LiCuGa2Se4 [I-4] / DFT (PBEsol) / formation energy per atom: -0.67 eV atom⁻¹